Simulation summary

[r2SCAN+rVV10] a-SiO2 with 4.1 surface OH sites per nm², band of the symmetric C-H stretch of CH3 bonded to O (the higher in wavenumber of 2 such; one mode per cell) at the reacting site after the step O-H* + O-Hf(OMe)3* → (O)2Hf(OMe)2* + MeOH (earlier: Hf(OMe)4 monomer binds at O-H and loses OMe as MeOH), cell covering 1.5 square nanometres (remark: one small patch, and a learned potential made the glass; the product may have lower forms): mean internuclear distance r of the bonds taking part in the stretch = 1.094 angstrom, longitudinal interatomic force constant (Cartesian IFC) of the bond = 29.4 eV/Å²